Simulation summary

Calculations on a ferroelectric Pca2_1 Hf₀.₅Zr₀.₅O₂(001) film sandwiched between Nb(110) electrodes under short-circuit conditions (8 cation planes thick, ordered alloy, bcc Nb strained to fit the film, abrupt single-domain model, polarization counted from cubic fluorite, polarized from bottom to top, with one O moved from the film's outermost layer into the electrode at the bottom interface, one per 79 Å², neutral cell, planes counted from the interface that the polarization points away from) with r2SCAN+rVV10 (remark: not checked against measurements) yield a mean cation Bader charge q_Bader in cation plane 1 of 2.28 e, a mean cation Bader charge q_Bader in cation plane 2 of 2.67 e, a mean cation Bader charge q_Bader in cation plane 3 of 2.67 e, a mean cation Bader charge q_Bader in cation plane 4 of 2.67 e, a mean cation Bader charge q_Bader in cation plane 5 of 2.67 e and a mean cation Bader charge q_Bader in cation plane 6 of 2.67 e. Calculations on a shorted capacitor of polar (Pca21) ZrO2 (001) on Ti-ended TiN(111) and under Mo(110) (8 cation planes thick, rock-salt TiN and bcc Mo strained to fit the film, abrupt single-domain model, polarization counted from cubic fluorite, polarized away from the top interface, planes counted from the interface that the polarization points away from) with r2SCAN+rVV10 (remark: not checked against measurements) yield a mean cation Bader charge q_Bader in cation plane 1 of 2.42 e, a mean cation Bader charge q_Bader in cation plane 2 of 2.68 e, a mean cation Bader charge q_Bader in cation plane 3 of 2.68 e, a mean cation Bader charge q_Bader in cation plane 4 of 2.68 e, a mean cation Bader charge q_Bader in cation plane 5 of 2.68 e and a mean cation Bader charge q_Bader in cation plane 6 of 2.68 e.